Simulation summary

H interstitial in amorphous InGaZnO<sub>4</sub> (cooling rate 270 K/ps), avg. over sites | r²SCAN (remark: a learned potential made the glass; not checked against measurements; the RPA puts such levels lower in energy; some of its traps are shallow in r2SCAN, and may ionise in a larger cell) | transition level (+/-) below E<sub>c</sub>: -0.73 eV | E<sub>c</sub> − E(+1/-1), both charge states taken after any downhill hop: -0.72 eV
methylated amorphous SiO2 (a model of SiOCH), with 2.8 Si-CH3 and 1.4 OH per nm², reaction O-H* + CoCp(CO)2 → O-Co(CO)2* + CpH (CoCp(CO)2 = dicarbonyl(cyclopentadienyl)cobalt) at a full inhibitor layer of bis(dimethylamino)dimethylsilane (bound by SiMe2(NMe2)2 + H* → SiC4H12N* + C2H7N; 0.7 per nm²), 1.45 nm² cell | r2SCAN+rVV10 (remark: not checked against measurements; one patch of a glass that a learned potential made; the slab may have a lower form) | saddle-point energy relative to the isolated reactants: 1.59 eV | activation barrier from the adsorbed state: 2.16 eV | change in transition-state energy on inhibition, inhibited minus uninhibited, most favourable site on each surface: 0.48 eV | ΔE<sub>rxn</sub> (separated reactants → adsorbed products): 1.12 eV | ΔE, separated reactants → separated products: 2.19 eV